First-principles data

Task: estimate the PBE+D3(BJ) result for a sheet of monoclinic HfSnS2Te2 (#6) (N = 2 layers).
Answer: cleaving energy 0.35 J m-2

Q: What does PBE give for tetragonal Sc2AlN3 (#139)?
A: The average volume per atom is 10.6 Å3/atom.

Q: What does PBEsol give for a neutral Mn vacancy in CsMn2P2 (I4/mmm) (25-atom cell) (remark: doubtful: the run may have ended in a false, metastable or unconverged electronic or spin state)?
A: The electronic density of states near the Fermi level (within about 0.4 eV) is 0.638 states/eV per atom, the spin polarization near EF is -47.08 %, the total magnetic moment per cell is 15.89 μB and the max. atomic spin moment ms is 1.710 μB.

Q: What does PBE give for a neutral silicon-site vacancy (site 1 of 4) in rhombohedral Si6C5Ge (#146) (24-site supercell, all Δμ = 0 relative to the elemental phases) (remark: doubtful: it includes the strain energy of another functional's geometry)?
A: The ΔEf is 4.91 eV.

Q: What does PBEsol give for a (001) film of ZrO2 (about 8 Å thick, with Hf for the outermost Zr)?
A: The ionization energy is 5.35 eV.

Q: What does r²SCAN give for the (110) surface of TaW (Cmme) (7.9 Å film)?
A: The workfunction is 4.03 eV.

Q: What does PBE+D3(BJ) give for a neutral carbon-site vacancy (next to 4 Ge) in trigonal ordered Ge0.5Si0.5C (#156) (32-atom host supercell) (remark: doubtful)?
A: The total magnetic moment per cell is 0.125 μB and the max. atomic spin moment ms is 0.013 μB.

Q: What does revPBE give for rhombohedral CdSiP2 (#160)?
A: The electronic density of states near the Fermi level (within about 0.2 eV) is 0.262 states/eV per atom and the mean magnitude of the group velocity on the Fermi surface is 3.492 10⁵ m/s.